Cu3Sn, (0001) surface slab, about 9 Å thick
functional: DFT-PBE
workfunction: 4.41 eV